compound  symmetry  system  theory  remark  result
cubic scandium sesquioxide  -  Ni_i defect  DFT-r2SCAN  -  Bader charge of the Ni atom in charge state +4 1.39 e; Bader charge of the Ni atom in charge state +3 1.25 e; Bader charge of the Ni atom in charge state +2 1.10 e; Bader charge of the Ni atom in charge state +1 0.66 e; Bader charge of the Ni atom in charge state 0 0.27 e
tungstia  P21/c  Ni_i defect  DFT-r2SCAN  this charge state isn't settled  Bader charge of the Ni atom in charge state +4 1.55 e; Bader charge of the Ni atom in charge state +3 1.40 e; Bader charge of the Ni atom in charge state +2 1.35 e; Bader charge of the Ni atom in charge state 0 1.32 e